compound; space group; method; energy of formation [eV/atom]; experimental value
In2Ga2Se3Te; No. 156; r²SCAN+D3(BJ); -0.57; -
wurtzite GaSb; No. 186; DFT-LDA; -0.13; GaSb (ZnS type, F-43m): formation enthalpy = -41.7 kJ/mol (298 K)